Computed values

DD-PBE0 on HSE06 geometries predicts that the oxygen–chlorine complex (O_i–Cl_O) in monoclinic O2Zr (charge -2, spin 1/2, on the O site with 3 Zr at a mean 2.09 Å, about C1 symmetry, nucleus: Zr with 7 O at 2.06 to 2.28 Å, 3.15 Å from the atom with the most spin) has a net unpaired spin inside the atomic Voronoi polyhedron of 0.154 electrons.
optB86b-vdW predicts that a 3-layer stack of α-In2Se3-type Ga2Se3 (fourfold side down) in AbBcA BcCaB CaAbC stacking (sites lettered from the bottom, anions in capitals) (remark: not checked against measurements; rough, as the gap is nearly or fully closed) has a Δφ (electrostatic potential in vacuum, above minus below) of -2153.6 mV and an OOP 2D polarization (positive when pointing up) of -19.068 pC/m.
r2SCAN+rVV10 gives the reaction O-SiMe2Cl* + H2O → O-SiMe2(OH)* + HCl (co-reactant's ligand exchange; following O-H* + SiMe2Cl2 → O-SiMe2Cl* + HCl; the grafted Si is bonded to one O of the surface) on α-cristobalite SiO2(101) with a single-silanol density of 4.9 nm⁻² (in-plane supercell area of 1.63 nm²) a TS bond length of the new Si-O bond of 1.94 Å, a TS bond length of the new H-O bond of 1.61 Å, a TS bond length of the new H-Cl bond of 2.16 Å, a transition-state O-H bond length, shorter of the two bonds broken of 0.98 Å, an interatomic O-H distance at the TS for the longer of two bonds that break of 1.00 Å and a saddle-point distance R(Si···Cl) of the bond broken in the reaction of 2.38 Å.
r2SCAN-D4//ωB97X-D3(BJ) gives the gas-phase dissociative ionization e⁻ + AsH(OiPr)2 → AsH(OiPr)⁺ + OiPr + 2 e⁻ (remark: not checked against measurements) a 0 K thermochemical limit for the reaction of 10.67 eV.